First-principles data

Ni2Pd2GeSi (P4mm), neutral Ge antisite on the Pd site (Ge_Pd) (next to 4 Ge, 4 Ni, 4 Pd and 1 Si), 24-site supercell, all Δμ = 0 relative to the elemental phases
functional: r2SCAN+rVV10
E_f: 3.00 eV